Simulation summary

vdW-DF3-opt2 run on Ir2CoNiRh2Al8 (Imm2) (remark: doubtful: it includes the strain energy of another functional's geometry) finished: E_mix (ref. IrCoRhAl4 and IrNiRhAl4, both Amm2) = 0.834 meV atom⁻¹